DFT results

an extra Cu atom in amorphous Zr2Al2O7, charge +2, mean over cells' lowest sites | r2SCAN (remark: this method missed its lab check; a learned potential made the glass) | shortest interatomic distance from Cu: 1.89 Å
argutite (germanium(IV) oxide), N_O, neutral charge state, 1 unpaired electron, defect concentration 1 × 10²⁰ cm⁻³ | HSE06 (partly with r2SCAN force constants) + T-matrix and Boltzmann transport (remark: the same calculation in r2SCAN missed its lab check; leaves out scattering by the defect's spin or reorientation) | mean phonon-defect scattering rate τ⁻¹ at a frequency of 1.5 THz: 0.026 ns⁻¹ | mean phonon-defect scattering rate τ⁻¹ at a frequency of 2 THz: 0.083 ns⁻¹ | mean phonon-defect scattering rate τ⁻¹ at a frequency of 3 THz: 0.49 ns⁻¹ | mean phonon-defect scattering rate τ⁻¹ at a frequency of 4 THz: 2.8 ns⁻¹ | mean phonon-defect scattering rate τ⁻¹ at a frequency of 6 THz: 11 ns⁻¹ | mean phonon-defect scattering rate τ⁻¹ at a frequency of 8 THz: 6.4 ns⁻¹
amorphous Si3N4 with 4.3 NH2 and 4.3 NH per nm², reaction W(CO)6 → WC6O6* (in which the surface's Si-N bond parts), 1.16 nm² cell, gas at 10 Pa | transition-state theory on ωB97M-V//r2SCAN+rVV10 (remark: r2SCAN+rVV10 missed its lab check on sticking probabilities; its edge-sharing tetrahedra may be unusually reactive; one patch of a glass that a learned potential made; the slab has a lower form) | decadic logarithm of the rate coefficient in s⁻¹ for reaction out of the adsorbed state at 250 °C: -2.3
clean (110) facet of Mo, reaction Et2S → C2H5S* + C2H5* (Et2S = diethyl sulfide), 1.12 nm² periodic slab model | r2SCAN+rVV10 | C–S separation at the saddle point for the bond that breaks: 2.28 Å | lower bound on the imaginary frequency of the transition state: 312 cm⁻¹
Mg–Ru pair (neutral atoms, isolated), screened-to-unscreened ratio of the internuclear potential, for the lowest state found | scalar-relativistic r2SCAN (remark: not checked against measurements) | screening function φ(1.8 Å): 0.000493 | screening function φ(2 Å): 6.06e-05 | screening function φ(2.2 Å): -0.000139 | screening function φ(2.4 Å): -0.000293
Si-terminated MoSi2(10-11) slab (hexagonal bulk structure) with SiCl2 adsorbed | rev-vdW-DF2 (remark: some starts fell apart, so it may be short-lived) | minimum Si-Si bond length between adsorbate and surface: 2.43 Å | shortest interfacial Si–Mo bond, adsorbate Si to surface Mo: 2.49 Å | maximum Cl–Si bond distance in the adsorbate: 2.10 Å
β-carborundum, Cl_C, 1E20 defects/cc, defect charge +3, free-carrier scattering off | r2SCAN + T-matrix and Boltzmann transport (remark: this method missed its lab check on dopants that give free carriers; the defect's scattering is probably a little low) | mean phonon-defect scattering rate τ⁻¹ at a frequency of 2 THz: 0.16 ns⁻¹ | mean phonon-defect scattering rate τ⁻¹ at a frequency of 3 THz: 0.96 ns⁻¹ | mean phonon-defect scattering rate τ⁻¹ at a frequency of 4 THz: 4.1 ns⁻¹ | mean phonon-defect scattering rate τ⁻¹ at a frequency of 6 THz: 90 ns⁻¹ | mean phonon-defect scattering rate τ⁻¹ at a frequency of 8 THz: 160 ns⁻¹ | mean phonon-defect scattering rate τ⁻¹ at a frequency of 12 THz: 96 ns⁻¹
alpha-quartz silicon(IV) oxide, Ir_i, N↑ − N↓ equivalent to 1 μB at q = +2 and 2 μB at q = +1, higher-lying local minimum at q = +1 | r2SCAN (remark: a lower electronic state was found; such energies were too low in their lab check) | vertical luminescence energy for conduction-band electron capture, initial defect charge +2: 3.01 eV | vertical excitation energy from the defect level to the CBM, initial charge state +1: 6.32 eV | classical (Franck-Condon) emission energy for radiative hole capture at charge +1: 0.28 eV | E_opt (vertical), hole photoionization to the valence band from charge +2: 3.60 eV